Relaxed structures from a DFT study of interstitial H near the interface of SiO2 on Si(111)

They can include metastable forms and reference structures, such as a clean host or a free molecule. Learned potentials proposed many of the starting structures, and made any amorphous part.

A periodic cell (H7O85Si182, charge -1), relaxed in r2SCAN:
274
Lattice="11.5491 0 0 0 13.3358 0 -0.2515 0.7446 30.4363" pbc="T T T"
Si 7.62 0.203 0.648
Si 9.548 3.632 0.555
Si 11.446 0.285 0.69
Si 1.956 3.456 0.74
Si 0.034 6.909 0.726
Si 3.759 6.937 0.735
Si 1.86 10.282 0.71
Si 5.606 10.344 0.676
Si 9.591 10.271 0.658
Si 3.788 0.395 0.783
Si 5.681 3.61 0.804
Si 7.617 6.861 0.842
Si 7.594 9.178 1.335
Si 7.651 2.469 1.381
Si 11.46 2.512 1.436
Si 1.857 12.525 1.433
Si 1.899 5.725 1.482
Si 9.614 5.815 1.475
Si 11.496 9.146 1.477
Si 3.758 9.159 1.513
Si 5.681 12.528 1.505
Si 9.55 12.477 1.478
Si 5.664 5.823 1.579
Si 3.829 2.511 1.743
Si 7.628 9.169 3.742
Si 7.658 2.48 3.774
Si 11.483 2.503 3.813
Si 1.884 5.784 3.846
Si 9.597 5.812 3.831
Si 11.489 9.151 3.829
Si 1.862 12.506 3.807
Si 9.562 12.488 3.832
Si 5.697 5.83 3.909
Si 3.786 9.161 3.86
Si 5.704 12.506 3.858
Si 3.81 2.501 4.031
Si 1.843 1.376 4.644
Si 9.565 1.38 4.606
Si 7.654 4.704 4.594
Si 11.5 4.705 4.644
Si 1.861 8.026 4.61
Si 5.724 8.068 4.627
Si 9.546 8.051 4.586
Si 3.773 11.391 4.634
Si 7.634 11.371 4.604
Si 11.492 11.38 4.608
Si 5.758 1.376 4.67
Si 3.79 4.731 4.725
Si 1.861 1.377 6.996
Si 5.75 1.373 7.014
Si 9.572 1.383 6.968
Si -0.045 4.716 6.993
Si 7.659 4.714 6.955
Si 1.872 8.039 6.967
Si 9.563 8.05 6.96
Si 5.731 8.064 6.984
Si -0.053 11.38 6.966
Si 3.788 11.389 6.995
Si 7.65 11.372 6.968
Si 3.8 4.727 7.051
Si -0.062 0.265 7.762
Si 3.798 0.278 7.784
Si 7.665 0.252 7.776
Si 1.868 3.601 7.785
Si 5.744 3.605 7.766
Si 9.572 3.606 7.756
Si -0.056 6.945 7.763
Si 7.644 6.934 7.767
Si 3.801 6.956 7.783
Si 1.859 10.259 7.762
Si 5.721 10.282 7.776
Si 9.575 10.267 7.766
Si -0.048 0.268 10.11
Si 7.667 0.251 10.129
Si 1.879 3.608 10.131
Si 5.757 3.609 10.11
Si 9.581 3.615 10.107
Si -0.038 6.949 10.127
Si 3.808 6.948 10.132
Si 7.648 6.94 10.133
Si 1.862 10.254 10.12
Si 5.731 10.279 10.134
Si 9.586 10.271 10.132
Si 3.805 0.281 10.151
Si -0.057 2.495 10.886
Si 3.824 2.531 10.898
Si 7.674 2.478 10.889
Si 1.887 5.828 10.918
Si 5.718 5.816 10.922
Si 9.586 5.84 10.899
Si 3.797 9.168 10.906
Si 7.658 9.166 10.918
Si 1.866 12.476 10.889
Si 5.731 12.497 10.933
Si 9.595 12.496 10.923
Si -0.059 9.154 10.963
Si -0.044 2.5 13.231
Si 7.692 2.476 13.235
Si 3.841 2.566 13.248
Si 1.876 12.454 13.236
Si 1.9 5.826 13.282
Si 5.712 5.818 13.284
Si 9.601 5.849 13.251
Si -0.067 9.142 13.348
Si 3.806 9.168 13.251
Si 7.66 9.173 13.277
Si 5.733 12.491 13.294
Si 9.6 12.506 13.278
Si 1.919 1.381 13.86
Si 5.741 1.411 14.002
Si -0.035 4.713 14.033
Si 7.681 4.707 13.951
Si 5.726 8.048 14.014
Si 9.61 1.393 14.091
Si 1.902 8.04 14.063
Si -0.058 11.378 14.11
Si 3.79 11.372 14.069
Si 7.688 11.401 14.068
Si 3.79 4.756 14.209
Si 9.53 8.033 14.153
Si 1.984 1.361 16.148
Si 5.736 1.423 16.338
Si 7.695 4.678 16.269
Si 5.75 8.172 16.338
Si -0.015 4.717 16.386
Si 1.913 8.038 16.417
Si 3.877 11.305 16.417
Si 7.666 11.391 16.415
Si 9.646 1.41 16.478
Si -0.074 11.351 16.494
Si 9.48 7.969 16.558
Si 3.788 4.816 16.674
Si 3.847 13.563 17.035
Si 5.783 3.647 17.139
Si 0.111 13.631 17.063
Si 7.648 13.653 17.098
Si 1.835 3.48 17.172
Si 9.615 3.659 17.225
Si 7.438 6.805 17.201
Si -0.032 6.938 17.158
Si 1.878 10.242 17.173
Si 9.516 10.21 17.308
Si 5.816 10.306 17.275
Si 3.904 7.181 17.397
H 3.819 13.648 18.514
O 0.56 0.467 18.654
O 7.423 0.482 18.726
O 1.5 3.024 18.748
O 6.903 6.413 18.748
O 6.065 3.837 18.765
O 1.751 10.028 18.803
O 9.684 3.79 18.883
O 4.123 7.641 18.997
O 9.453 10.047 18.967
H 5.071 10.468 19.215
Si -0.037 6.806 19.487
Si 1.193 1.65 19.558
Si 6.507 5.116 19.663
O 10.042 6.217 19.926
O 4.403 10.265 19.926
H 1.016 5.884 19.984
Si 7.992 13.301 20.126
Si 9.435 4.731 20.19
O 0.219 8.285 20.153
Si 1.394 9.41 20.236
O 7.859 11.703 20.199
O 2.55 1.139 20.271
Si 4.204 8.701 20.255
O 9.526 13.774 20.28
Si 8.762 10.38 20.392
O 7.849 4.751 20.488
O 0.119 1.879 20.741
O 5.265 5.344 20.697
O 2.688 8.653 20.901
O 7.805 9.207 20.973
O 0.942 10.633 21.172
O 7.196 0.616 21.339
Si 10.589 0.875 21.409
O 5.361 8.339 21.372
O 10.139 4.165 21.513
O 9.886 10.668 21.512
O 4.759 1.468 21.579
Si 3.161 1.508 21.709
H 1.716 7.329 21.899
Si 11.288 11.254 22.036
O 11.287 12.867 21.959
Si 6.624 9.099 22.084
O 2.692 2.998 22.156
Si 5.191 5.478 22.31
Si 6.036 0.913 22.378
O 9.939 1.77 22.603
O 1.375 6.801 22.636
O 6.274 10.576 22.637
O 6.654 6.042 22.691
O 3.956 6.395 22.834
O 2.638 13.8 22.845
Si 10.395 3.318 22.852
O 5.117 4.069 23.105
O 5.59 12.965 23.219
O 0.381 3.349 23.264
O 6.613 1.977 23.437
Si 1.944 3.386 23.546
O 7.131 8.372 23.465
Si 2.54 6.326 23.645
O -0.049 10.822 23.566
Si 6.024 11.57 23.868
Si 7.036 6.861 24.016
O 9.654 3.976 24.113
O 2.354 4.807 24.128
Si 5.992 3.25 24.182
Si 2.252 0.714 24.406
O 8.429 6.306 24.65
O 2.336 2.299 24.679
O 0.729 13.605 24.658
O 4.805 11.081 24.802
O 7.317 11.773 24.843
O 7.209 4.045 24.857
O 2.275 10.892 24.926
H 9.838 13.089 24.874
O 2.396 7.151 25.042
Si 0.693 10.58 24.965
Si 8.641 4.743 25.073
O 5.8 6.593 25.058
O 0.571 9.031 25.335
O 5.02 2.829 25.401
O 3.284 13.256 25.363
Si 3.519 11.668 25.578
Si 11.093 13.067 25.621
Si 1.468 7.936 26.099
O 0.002 11.561 26.053
Si 7.526 11.99 26.436
O 9.112 4.649 26.619
Si 5.734 6.264 26.644
O 7.514 13.558 26.83
O 8.925 11.304 26.887
O 10.936 13.983 26.934
Si 5.09 3.252 26.957
O 0.345 7.122 26.968
O 5.798 4.707 27.064
O 7.041 7.035 27.158
O 2.463 8.598 27.203
O 3.737 11.435 27.17
O 4.365 6.804 27.278
O 6.349 11.272 27.251
O 3.627 3.322 27.608
O 5.919 2.134 27.769
O 8.491 2.416 27.825
O 10.945 3.156 27.821
O 10.625 9.379 27.791
O 1.566 1.754 27.921
Si 9.431 3.714 27.899
Si 7.309 1.351 27.967
Si -0.035 1.654 28.04
Si 3.759 8.088 28.024
O 4.894 9.234 28.035
Si 5.004 10.842 27.993
O 9.468 7.058 28.102
Si 10.909 7.791 28.072
Si 9.306 10.283 28.08
Si 7.97 7.635 28.296
O 8.065 9.248 28.257
Si 2.682 2.624 28.7
O 9.229 4.452 29.332
O 9.475 11.125 29.448
O 7.336 14.042 29.447
O 11.084 1.065 29.482
O 0.022 7.625 29.531
O 3.381 7.685 29.531
O 5.059 11.374 29.51
O 3.517 1.569 29.617
O 1.971 3.799 29.583
O 7.271 7.222 29.677
H 1.628 10.984 29.653
H 5.265 4.382 29.759

A periodic cell (H7O85Si182, charge -1), relaxed in r2SCAN:
274
Lattice="11.5491 0 0 0 13.3358 0 -0.2515 0.7446 30.4363" pbc="T T T"
Si 7.608 0.197 0.645
Si 9.536 3.624 0.561
Si 11.437 0.282 0.691
Si 1.947 3.453 0.742
Si 0.026 6.904 0.728
Si 3.747 6.933 0.733
Si 1.849 10.279 0.713
Si 5.602 10.34 0.681
Si 9.584 10.266 0.659
Si 3.778 0.391 0.786
Si 5.667 3.603 0.81
Si 7.611 6.856 0.842
Si 7.587 9.173 1.338
Si 7.639 2.462 1.386
Si 11.451 2.508 1.439
Si 1.846 12.522 1.437
Si 1.89 5.721 1.486
Si 9.605 5.81 1.48
Si 11.486 9.141 1.48
Si 3.749 9.156 1.511
Si 5.67 12.525 1.509
Si 9.539 12.474 1.477
Si 5.654 5.82 1.577
Si 3.815 2.505 1.751
Si 7.615 9.166 3.746
Si 7.642 2.476 3.78
Si 11.469 2.499 3.817
Si 1.87 5.781 3.85
Si 9.584 5.81 3.836
Si 11.475 9.148 3.834
Si 1.846 12.503 3.813
Si 9.547 12.485 3.833
Si 5.682 5.827 3.908
Si 3.773 9.158 3.859
Si 5.69 12.505 3.863
Si 3.791 2.495 4.04
Si 9.551 1.375 4.611
Si 7.638 4.702 4.596
Si 11.486 4.702 4.649
Si 1.848 8.023 4.613
Si 9.532 8.049 4.593
Si 5.71 8.066 4.629
Si 3.759 11.388 4.636
Si 7.619 11.368 4.607
Si 11.476 11.377 4.614
Si 1.824 1.371 4.658
Si 5.741 1.375 4.679
Si 3.776 4.727 4.729
Si 1.836 1.371 7.014
Si 5.731 1.375 7.024
Si 9.553 1.379 6.974
Si 7.639 4.715 6.958
Si 11.486 4.713 6.999
Si 1.856 8.037 6.97
Si 9.545 8.05 6.968
Si 5.714 8.063 6.987
Si 3.771 11.386 6.998
Si 7.632 11.37 6.972
Si 11.475 11.378 6.974
Si 3.783 4.724 7.055
Si 3.78 0.273 7.791
Si 7.645 0.251 7.782
Si 11.459 0.257 7.785
Si 1.85 3.599 7.794
Si 5.727 3.609 7.778
Si 9.551 3.604 7.757
Si 7.625 6.935 7.774
Si 11.477 6.943 7.765
Si 3.785 6.953 7.786
Si 1.841 10.257 7.765
Si 5.703 10.28 7.781
Si 9.553 10.267 7.777
Si 7.641 0.254 10.135
Si 11.462 0.259 10.14
Si 1.859 3.607 10.14
Si 5.737 3.619 10.126
Si 9.554 3.615 10.106
Si -0.057 6.948 10.128
Si 3.791 6.946 10.134
Si 7.627 6.943 10.142
Si 1.841 10.252 10.122
Si 5.71 10.279 10.139
Si 9.558 10.272 10.147
Si 3.785 0.276 10.157
Si -0.086 2.497 10.886
Si 3.807 2.526 10.899
Si 7.65 2.479 10.9
Si 1.868 5.83 10.924
Si 5.699 5.829 10.947
Si 9.566 5.84 10.897
Si 3.777 9.164 10.907
Si 7.632 9.166 10.935
Si 1.843 12.473 10.894
Si 5.713 12.495 10.944
Si -0.082 9.154 10.963
Si 9.545 12.49 10.964
Si -0.077 2.506 13.226
Si 7.666 2.48 13.248
Si 3.826 2.555 13.245
Si 9.584 5.85 13.246
Si 3.788 9.156 13.25
Si 1.845 12.454 13.24
Si 1.885 5.833 13.287
Si 5.696 5.845 13.316
Si -0.091 9.143 13.343
Si 7.627 9.168 13.298
Si 5.718 12.492 13.307
Si 9.528 12.498 13.334
Si 1.886 1.389 13.836
Si 5.722 1.409 14.032
Si -0.051 4.72 14.031
Si 7.664 4.715 13.957
Si 3.775 11.364 14.039
Si 9.582 1.402 14.111
Si 9.51 8.031 14.147
Si 1.878 8.051 14.074
Si 5.7 8.075 14.086
Si -0.101 11.383 14.095
Si 3.778 4.742 14.193
Si 7.619 11.365 14.166
Si 1.914 1.394 16.116
Si 7.686 4.705 16.272
Si 5.717 1.414 16.376
Si -0.024 4.75 16.381
Si 1.901 8.045 16.429
Si 5.687 8.27 16.422
Si 3.746 11.381 16.376
Si 9.613 1.443 16.499
Si 9.45 7.964 16.543
Si 11.395 11.368 16.463
Si 3.779 4.761 16.634
Si 7.557 11.358 16.554
Si 3.763 13.62 17.01
Si 5.799 3.646 17.148
Si 1.801 10.284 17.123
Si 0.071 13.643 17.061
Si 7.638 13.653 17.144
Si 1.809 3.49 17.152
Si 9.614 3.705 17.234
Si 7.378 6.845 17.17
Si -0.052 6.965 17.164
Si 3.887 7.07 17.333
Si 9.475 10.193 17.294
Si 5.553 10.572 17.635
H 5.582 11.851 18.465
H 3.686 13.682 18.485
O 0.548 0.478 18.647
O 1.519 3.024 18.734
O 6.89 6.466 18.737
O 7.489 0.548 18.776
O 6.134 3.86 18.764
O 1.74 10.262 18.766
O 9.74 3.892 18.885
O 4.059 7.314 18.988
O 5.231 9.669 19.023
O 9.517 9.98 18.952
Si 1.202 1.656 19.545
Si 0.141 6.82 19.489
Si 6.553 5.155 19.652
H 1.184 5.838 19.869
Si 4.498 8.581 19.946
O 10.233 6.267 20.047
O 0.553 8.279 20.126
O 7.953 11.686 20.144
Si 8.041 13.293 20.149
Si 9.515 4.81 20.211
Si 1.62 9.512 20.183
O 2.548 1.126 20.27
Si 8.873 10.381 20.376
O 9.566 13.77 20.35
O 7.922 4.88 20.469
O 3.105 9.061 20.633
O 0.143 1.913 20.737
O 5.308 5.329 20.691
O 7.953 9.226 21.034
O 5.509 8.346 21.231
O 1.111 10.618 21.242
O 7.217 0.531 21.384
Si 10.66 0.882 21.437
O 10.034 10.704 21.44
O 10.133 4.154 21.539
O 4.773 1.429 21.558
Si 3.174 1.49 21.7
O -0.13 12.886 21.941
Si -0.13 11.272 22.017
Si 6.699 9.1 22.052
O 2.717 2.982 22.154
Si 5.194 5.48 22.293
Si 6.037 0.88 22.382
O 1.393 6.788 22.591
O 6.279 10.566 22.606
O 10.033 1.759 22.658
O 6.65 6.046 22.695
O 3.945 6.412 22.775
O 2.656 13.79 22.847
Si 10.433 3.327 22.876
H 0.595 7.186 22.944
O 5.113 4.076 23.099
O 5.577 12.946 23.24
O 0.422 3.435 23.273
O 6.6 1.969 23.424
Si 1.987 3.394 23.546
O 7.145 8.372 23.457
Si 2.557 6.332 23.622
O -0.019 10.837 23.561
Si 6.03 11.543 23.858
Si 7.037 6.863 24.015
O 9.678 3.971 24.14
O 2.445 4.807 24.12
Si 5.987 3.246 24.168
Si 2.271 0.707 24.406
O 8.43 6.299 24.647
O 2.346 2.293 24.677
O 0.75 13.597 24.669
O 7.212 4.036 24.837
O 4.815 11.047 24.797
O 7.323 11.746 24.835
O 2.289 10.874 24.943
H 9.855 13.082 24.868
O 2.384 7.166 25.012
Si 0.706 10.582 24.965
Si 8.639 4.734 25.076
O 5.798 6.603 25.056
O 0.568 9.022 25.309
O 5.017 2.828 25.391
O 3.306 13.242 25.357
Si 3.539 11.655 25.577
Si 11.104 13.062 25.623
Si 1.473 7.942 26.095
O 0.009 11.554 26.057
Si 7.53 11.975 26.427
O 9.089 4.642 26.628
Si 5.732 6.263 26.641
O 7.507 13.543 26.822
Si 5.088 3.247 26.948
O 8.933 11.297 26.882
O 10.939 13.979 26.934
O 0.352 7.126 26.963
O 5.795 4.704 27.052
O 7.039 7.03 27.159
O 2.472 8.603 27.19
O 6.36 11.252 27.248
O 3.754 11.431 27.17
O 4.361 6.801 27.273
O 3.627 3.318 27.607
O 5.918 2.128 27.754
O 8.491 2.397 27.825
O 10.937 3.154 27.818
O 10.63 9.375 27.788
O 1.563 1.758 27.92
Si 9.419 3.704 27.903
Si 7.304 1.337 27.961
Si -0.038 1.654 28.04
Si 3.759 8.085 28.025
O 4.897 9.226 28.046
Si 5.016 10.834 27.997
O 9.472 7.051 28.091
Si 10.911 7.787 28.071
Si 9.309 10.278 28.079
Si 7.973 7.627 28.294
O 8.07 9.24 28.253
Si 2.68 2.624 28.701
O 9.215 4.44 29.336
O 9.473 11.118 29.447
O 7.32 14.033 29.443
O 11.08 1.065 29.482
O 0.018 7.617 29.531
O 3.365 7.679 29.526
O 5.071 11.372 29.51
O 3.511 1.568 29.619
O 1.97 3.8 29.583
O 7.277 7.216 29.676
H 1.614 10.984 29.656
H 5.248 4.369 29.766

A periodic cell (H7O85Si182, charge -1), relaxed in r2SCAN:
274
Lattice="11.5491 0 0 0 13.3358 0 -0.2515 0.7446 30.4363" pbc="T T T"
Si 7.623 0.199 0.645
Si 9.545 3.627 0.552
Si 11.446 0.281 0.689
Si 1.955 3.452 0.74
Si 0.035 6.904 0.719
Si 3.759 6.933 0.73
Si 1.861 10.277 0.706
Si 5.611 10.339 0.673
Si 9.592 10.266 0.655
Si 3.787 0.388 0.78
Si 5.681 3.602 0.804
Si 7.618 6.856 0.836
Si 7.595 9.172 1.333
Si 7.652 2.462 1.383
Si 11.459 2.508 1.434
Si 1.857 12.519 1.431
Si 1.899 5.721 1.478
Si 9.614 5.811 1.47
Si 11.497 9.141 1.472
Si 3.76 9.155 1.509
Si 5.682 12.524 1.499
Si 9.551 12.472 1.478
Si 5.664 5.818 1.573
Si 3.828 2.504 1.742
Si 7.628 9.162 3.74
Si 7.658 2.471 3.776
Si 11.482 2.496 3.812
Si 1.883 5.778 3.842
Si 9.596 5.806 3.826
Si 11.489 9.145 3.825
Si 1.861 12.499 3.805
Si 9.562 12.48 3.831
Si 5.695 5.823 3.903
Si 3.786 9.154 3.855
Si 5.704 12.498 3.853
Si 3.809 2.493 4.03
Si 1.842 1.369 4.643
Si 9.567 1.371 4.61
Si 7.652 4.698 4.588
Si 11.499 4.699 4.64
Si 1.861 8.019 4.608
Si 9.546 8.044 4.583
Si 5.724 8.061 4.624
Si 3.773 11.384 4.631
Si 7.632 11.364 4.601
Si 11.492 11.372 4.607
Si 5.756 1.366 4.668
Si 3.789 4.724 4.722
Si 7.656 4.707 6.948
Si 1.86 1.367 6.996
Si 5.749 1.361 7.011
Si 9.575 1.37 6.973
Si -0.047 4.708 6.989
Si 3.798 4.72 7.048
Si 1.871 8.031 6.966
Si 9.562 8.041 6.956
Si 5.729 8.055 6.982
Si -0.054 11.371 6.965
Si 3.787 11.379 6.992
Si 7.648 11.362 6.966
Si 9.568 3.598 7.748
Si 7.664 0.241 7.776
Si -0.057 0.251 7.772
Si 3.796 0.266 7.784
Si 1.866 3.593 7.782
Si 5.742 3.594 7.757
Si -0.057 6.936 7.76
Si 3.8 6.948 7.784
Si 7.643 6.926 7.763
Si 1.858 10.251 7.761
Si 5.72 10.272 7.776
Si 9.573 10.258 7.763
Si -0.043 0.253 10.125
Si 1.874 3.6 10.127
Si 5.753 3.595 10.098
Si 9.572 3.609 10.096
Si -0.042 6.939 10.123
Si 3.807 6.94 10.134
Si 7.645 6.93 10.129
Si 1.861 10.243 10.121
Si 5.729 10.268 10.134
Si 9.582 10.262 10.129
Si 7.666 13.575 10.128
Si 3.805 0.265 10.152
Si -0.068 2.489 10.873
Si 3.82 2.518 10.885
Si 7.67 2.468 10.881
Si 1.883 5.821 10.915
Si 5.717 5.8 10.911
Si 9.582 5.832 10.897
Si 3.795 9.162 10.913
Si 7.657 9.155 10.918
Si 1.876 12.456 10.914
Si 5.73 12.483 10.935
Si 9.591 12.484 10.926
Si -0.064 9.145 10.959
Si -0.065 2.493 13.212
Si 7.688 2.465 13.228
Si 3.837 2.556 13.233
Si 1.895 5.82 13.279
Si 5.713 5.804 13.269
Si 9.596 5.843 13.25
Si -0.078 9.132 13.343
Si 3.802 9.158 13.259
Si 7.653 9.163 13.275
Si 1.895 12.43 13.275
Si 5.742 12.482 13.297
Si 9.588 12.49 13.28
Si 1.902 1.38 13.822
Si 7.679 4.694 13.949
Si 5.736 1.404 13.992
Si -0.04 4.705 14.029
Si 5.719 8.028 13.996
Si 9.598 1.378 14.092
Si 1.89 8.036 14.061
Si 3.832 11.35 14.123
Si -0.067 11.366 14.105
Si 7.679 11.385 14.086
Si 3.789 4.744 14.188
Si 9.521 8.026 14.16
Si 1.882 1.433 16.099
Si 5.722 1.413 16.325
Si 7.702 4.65 16.267
Si 5.779 8.106 16.316
Si -0.044 4.726 16.383
Si 1.908 8.034 16.413
Si 7.669 11.325 16.438
Si 9.601 1.386 16.483
Si 11.408 11.354 16.48
Si 3.636 11.465 16.502
Si 3.782 4.791 16.641
Si 9.466 7.964 16.569
Si 3.741 13.718 17.004
Si 5.783 3.631 17.131
Si 0.074 13.631 17.057
Si 7.608 13.595 17.104
Si 1.805 3.511 17.161
Si 9.606 3.635 17.227
Si 7.448 6.764 17.198
Si -0.044 6.937 17.156
Si 1.763 10.241 17.164
Si 3.906 7.136 17.348
Si 9.516 10.198 17.323
O 4.76 10.872 17.515
Si 6.181 10 17.644
H 3.719 0.472 18.482
O 0.565 0.471 18.636
O 1.512 3.026 18.737
O 6.902 6.383 18.742
O 7.405 13.789 18.732
O 6.055 3.813 18.761
O 1.766 10.065 18.808
O 9.686 3.786 18.883
O 4.088 7.511 18.974
O 9.526 10.081 18.989
Si 1.192 1.655 19.545
Si -0.031 6.794 19.483
H 4.472 9.985 19.611
Si 6.505 5.091 19.658
O 10.045 6.216 19.928
H 1.014 5.862 19.979
Si 4.24 8.653 20.148
Si 7.993 13.294 20.131
Si 9.435 4.728 20.189
O 0.258 8.271 20.151
Si 1.412 9.414 20.231
O 7.867 11.696 20.228
O 2.533 1.133 20.283
O 9.526 13.772 20.276
Si 8.79 10.383 20.398
O 7.848 4.733 20.487
O 0.108 1.897 20.716
O 5.266 5.325 20.695
O 2.746 8.7 20.857
O 7.866 9.2 21.009
O 0.964 10.622 21.19
O 7.197 0.625 21.337
O 5.382 8.404 21.308
Si 10.596 0.881 21.396
O 10.142 4.169 21.514
O 9.908 10.689 21.524
O 4.756 1.472 21.571
Si 3.157 1.514 21.711
H 1.713 7.319 21.865
O 11.321 12.882 21.936
Si 11.311 11.27 22.038
Si 6.645 9.112 22.071
O 2.69 3.007 22.151
Si 5.189 5.476 22.305
Si 6.035 0.924 22.372
O 9.947 1.769 22.596
O 1.377 6.829 22.626
O 6.272 10.59 22.615
O 6.649 6.052 22.68
O 3.958 6.41 22.814
Si 10.396 3.319 22.85
O 2.646 13.809 22.854
O 5.108 4.078 23.118
O 5.593 12.972 23.212
O 0.382 3.35 23.268
O 6.61 1.989 23.43
Si 1.945 3.397 23.543
O 7.101 8.38 23.467
Si 2.544 6.344 23.63
O -0.034 10.857 23.574
Si 6.032 11.578 23.859
Si 7.026 6.864 24.011
O 9.651 3.976 24.11
O 2.354 4.825 24.111
Si 5.99 3.255 24.186
Si 2.261 0.729 24.414
O 8.424 6.312 24.639
O 2.346 2.315 24.679
O 0.738 13.622 24.669
O 4.812 11.091 24.793
O 7.325 11.775 24.833
O 7.208 4.051 24.857
O 2.287 10.902 24.928
H 9.85 13.087 24.868
O 2.399 7.164 25.03
Si 0.705 10.596 24.97
Si 8.641 4.75 25.068
O 5.794 6.585 25.054
O 0.576 9.045 25.33
O 5.025 2.824 25.406
O 3.295 13.268 25.369
Si 3.531 11.68 25.577
Si 11.099 13.075 25.624
Si 1.47 7.945 26.091
O 0.017 11.574 26.064
Si 7.532 11.989 26.427
O 9.113 4.656 26.614
Si 5.732 6.261 26.642
O 7.513 13.556 26.824
O 8.932 11.305 26.88
O 10.926 13.993 26.934
Si 5.092 3.248 26.961
O 0.347 7.129 26.957
O 5.798 4.705 27.067
O 7.04 7.033 27.152
O 2.467 8.601 27.197
O 6.357 11.264 27.239
O 3.749 11.44 27.168
O 4.364 6.801 27.274
O 3.627 3.319 27.609
O 5.919 2.129 27.773
O 8.489 2.419 27.809
O 10.943 3.162 27.823
O 10.628 9.38 27.788
O 1.562 1.756 27.916
Si 9.427 3.718 27.894
Si 7.312 1.35 27.963
Si -0.038 1.659 28.04
Si 3.76 8.088 28.019
O 4.897 9.231 28.028
Si 5.014 10.838 27.988
O 9.47 7.058 28.092
Si 10.911 7.792 28.065
Si 9.308 10.283 28.075
O 8.067 9.247 28.247
Si 7.971 7.634 28.288
Si 2.68 2.62 28.698
O 9.219 4.45 29.329
O 9.472 11.123 29.444
O 7.348 14.042 29.443
O 11.083 1.067 29.481
O 0.023 7.619 29.523
O 3.38 7.686 29.526
O 5.074 11.369 29.504
O 3.512 1.562 29.613
O 1.97 3.795 29.582
H 1.629 10.981 29.649
O 7.274 7.222 29.67
H 5.267 4.369 29.759
